Computed values

r2SCAN with hybrid band edges gives a GaN channel with an a-Mg2Nb2O7 dielectric (remark: a learned potential made the glass; this method failed a lab check: barrier for electrons) a conduction band discontinuity (Mg2Nb2O7 relative to GaN) of 1.04 eV.